Calculated properties

At the vdW-DF3-opt2 level, a neutral native Cu interstitial in Y2Cu3InGa4 (P-4m2) (30-atom simulation cell) shows a density of states within about 0.4 eV of the Fermi level of 0.339 states/eV per atom.
At the DFT (r2SCAN) level, neutral antisite Sc on the Y sublattice (site 3 of 3) in Y6ScAlN8 (R-3m) (48-atom simulation cell) shows a calculated widest gap near the Fermi level of 0.636 eV and a calculated gap between filled and empty levels of 0.636 eV.
At the DFT (LDA) level, RbCaCl3 (rubidium calcium trichloride) (P4/mbm) (remark: doubtful: it includes the strain energy of another functional's geometry) shows a formation energy of -2.43 eV/atom.
According to DFT (r2SCAN), the (1 0 0) facet of NbRu5 (Cmmm) (d_slab = 5.7 Å) has a surface energy of 3.23 J/m2.